crystal & system & method & remark & ¹⁷O quadrupolar coupling constant C_Q [MHz] \\
\hline
amorphous InGaZnO4 of low density (5.53 g/cm³) & O atom (bonded to 1 In, 1 Ga and 1 Zn; 3.78 Å from the defect) at interstitial H (charge -1; as a hydroxyl; nearest metals Zn at 2.4 Å, Zn at 2.5 Å, Zn at 2.6 Å, In at 3.3 Å and Ga at 3.4 Å) & LAK on r2SCAN geometries & such values missed their lab check; a learned potential made the glass; it may ionize in a larger cell; metals trap two of the electrons, and in HSE06 such forms are almost never as stable as charge +1; includes a lasting rearrangement of the glass & 3.52 \\